Computed values

Task: estimate the r²SCAN result for the recoil ejection of As from the surface of bare GaAs(110) (kick 50° from the outward normal at a random open azimuth to the As atom, which has 3 As-Ga bonds to the surface and is outermost, 1.35 nm² cell at 0 K).
Answer: mean d_As-Ga to the surface prior to the kick 2.44 Å, pre-kick Bader charge of the kicked As -0.60 e and average Bader charge on the bonded Ga neighbours prior to recoil 0.66 e